Computed values

Task: estimate the DFT (r2SCAN) result for AgInSe2O8 [C2/m].
Answer: lattice parameter a 8.427 Å, b-axis lattice constant 5.625 Å, lattice parameter c 7.392 Å, crystal density 4.821 g/cm3, avg. NN distance r_NN 1.751 Å and conventional-cell β 90.82 °

Task: estimate the DFT (r2SCAN) result for La substituting for Sr (14-fold site) in Sr3Mg2 [P4/mbm] (1 in 24).
Answer: lattice parameter a 9.252 Å, lattice parameter c 4.948 Å, average bond length at the dopant site (14 nearest neighbors) 4.115 Å and atomic volume change ΔΩ/Ω_0 -0.808 %

Task: estimate the DFT (r2SCAN) result for Au substituting for Zn (site 3 of 3) in Hg2Zn3S5 [Cm] (1 in 9).
Answer: lattice parameter a 13.12 Å, b-axis lattice constant 3.953 Å, lattice parameter c 9.723 Å, average bond length at the dopant site (4 nearest neighbors) 2.466 Å and atomic volume change ΔΩ/Ω_0 0.783 %

Q: What does DFT (r2SCAN) give for Ag substituting for Ni in ScNi2B [P3212] (1 in 18)?
A: The lattice parameter a is 4.869 Å, the lattice parameter c is 7.164 Å, the average bond length at the dopant site (2 nearest neighbors) is 2.143 Å and the atomic volume change ΔΩ/Ω_0 is 1.895 %.

Task: estimate the DFT-PBEsol result for a (11-20) thin film of ScVB4 (thickness: approx. 8 Å).
Answer: lattice parameter a 5.232 Å, b-axis lattice constant 6.540 Å, avg. NN distance r_NN 1.939 Å and out-of-plane distance between the outermost atoms 6.387 Å

Q: What does DFT (r2SCAN) give for I substituting for Se in Hf6PtSe2 [P31m] (1 in 12)?
A: The lattice parameter a is 7.485 Å, the lattice parameter c is 3.639 Å, the average bond length at the dopant site (9 nearest neighbors) is 2.976 Å and the atomic volume change ΔΩ/Ω_0 is 0.802 %.

Q: What does DFT-PBEsol give for Mo substituting for Cr in Cr2Pt9Cu [P4/mmm] (1 in 8)?
A: The lattice parameter a is 3.862 Å, the lattice parameter c is 11.55 Å, the average bond length at the dopant site (12 nearest neighbors) is 2.725 Å and the atomic volume change ΔΩ/Ω_0 is 0.478 %.

Task: estimate the DFT (r2SCAN) result for F_O (site 4 of 8) in LaAlTa2O8 [Cm] (dopant: F, 3.12%).
Answer: lattice parameter a 15.04 Å, b-axis lattice constant 3.873 Å, lattice parameter c 5.658 Å, mean dopant–nearest-neighbour distance 1.958 Å and atomic volume change ΔΩ/Ω_0 0.152 %

Task: estimate the DFT (r2SCAN) result for ScPd2Cu [Fmmm].
Answer: lattice parameter a 5.754 Å, b-axis lattice constant 5.755 Å, lattice parameter c 7.361 Å, crystal density 8.757 g/cm3, avg. NN distance r_NN 2.743 Å and average distance d_avg from Sc to the 12 nearest atoms 2.788 Å

Task: estimate the DFT (r2SCAN) result for MgTiGa2 [P4/mmm].
Answer: lattice parameter a 4.080 Å and lattice parameter c 3.887 Å

Task: estimate the hybrid DFT (HSE06) result for Sc4GaN5 [Immm].
Answer: lattice parameter a 3.143 Å, b-axis lattice constant 4.483 Å, lattice parameter c 15.63 Å, crystal density 4.819 g/cm3, avg. NN distance r_NN 2.202 Å and shortest interatomic distance d_min 2.172 Å

Task: estimate the hybrid DFT (HSE06) result for Ag_Y in thortveitite-type YPS (dopant: Ag, 25%).
Answer: lattice parameter a 6.797 Å, b-axis lattice constant 8.907 Å, lattice parameter c 4.729 Å, average bond length at the dopant site (6 nearest neighbors) 2.209 Å and atomic volume change ΔΩ/Ω_0 -2.018 %

Task: estimate the DFT (r2SCAN) result for Mn_Sn in kesterite copper zinc tin selenide [I-4] (1-in-4 replacement).
Answer: lattice parameter a 5.680 Å, lattice parameter c 11.29 Å, average bond length at the dopant site (4 nearest neighbors) 2.479 Å and atomic volume change ΔΩ/Ω_0 -1.450 %

Q: What does hybrid DFT (HSE06) give for Cs_Rb (8-fold site) in Rb4CdCl6 [R-3c] (1-in-16 replacement)?
A: The lattice parameter a is 12.66 Å, the lattice parameter c is 15.74 Å, the average bond length at the dopant site (8 nearest neighbors) is 3.522 Å and the atomic volume change ΔΩ/Ω_0 is 0.967 %.

Q: What does hybrid DFT (HSE06) give for Au3VSe4 [P-43m]?
A: The lattice parameter a is 6.055 Å, the crystal density is 7.165 g/cm3, the avg. NN distance r_NN is 2.450 Å and the average distance d_avg from Au to the 4 nearest atoms is 2.553 Å.

Q: What does DFT-PBEsol give for Ag substituting for Ni (site 3 of 3) in Co3Pd2Ni3 [P3m1] (8.33% Ag)?
A: The lattice parameter a is 2.579 Å, the lattice parameter c is 16.46 Å, the average bond length at the dopant site (12 nearest neighbors) is 2.567 Å and the atomic volume change ΔΩ/Ω_0 is 1.671 %.

Task: estimate the DFT (r2SCAN) result for O_N in MgCoNi2N [P2/m] (1-in-6 replacement).
Answer: lattice parameter a 3.726 Å, b-axis lattice constant 3.824 Å, lattice parameter c 3.824 Å, average bond length at the dopant site (6 nearest neighbors) 1.934 Å and atomic volume change ΔΩ/Ω_0 0.655 %

Q: What does r²SCAN+D3(BJ) give for Sc_Mo (site 2 of 2) in WTiMo2S8 [Pmm2] (1-in-4 replacement)?
A: The lattice parameter a is 3.256 Å, the b-axis lattice constant is 12.15 Å, the lattice parameter c is 5.633 Å, the average bond length at the dopant site (6 nearest neighbors) is 2.500 Å and the atomic volume change ΔΩ/Ω_0 is 2.730 %.

Task: estimate the DFT (r2SCAN) result for SrYO2I [I4mm].
Answer: lattice parameter a 4.108 Å, lattice parameter c 13.48 Å, crystal density 4.899 g/cm3, avg. NN distance r_NN 2.542 Å and average distance d_avg from Y to the 4 nearest atoms 2.202 Å

Q: What does DFT (r2SCAN) give for Ca_Lu in Lu2C3N6 [R-3c] (1-in-8 replacement)?
A: The lattice parameter a is 6.277 Å, the lattice parameter c is 29.66 Å, the average bond length at the dopant site (6 nearest neighbors) is 2.429 Å and the atomic volume change ΔΩ/Ω_0 is 0.967 %.

Task: estimate the DFT (r2SCAN) result for TiPt6Sn [P4/mmm].
Answer: lattice parameter a 3.967 Å and lattice parameter c 7.981 Å

Task: estimate the r²SCAN+D3(BJ) result for GaAlSe3 [C2/m].
Answer: lattice parameter a 12.85 Å, b-axis lattice constant 3.670 Å, lattice parameter c 10.41 Å, crystal density 4.532 g/cm3, avg. NN distance r_NN 2.398 Å and conventional-cell β 95.14 °

Q: What does hybrid DFT (HSE06) give for Hf_Ti in tetragonal perovskite barium metatitanate (dopant: Hf, 12.5%)?
A: The lattice parameter a is 3.986 Å, the lattice parameter c is 4.089 Å, the average bond length at the dopant site (6 nearest neighbors) is 2.076 Å and the atomic volume change ΔΩ/Ω_0 is 1.085 %.

Q: What does DFT (r2SCAN) give for MgNi2O4 [I4_1/amd]?
A: The lattice parameter a is 5.605 Å and the lattice parameter c is 8.818 Å.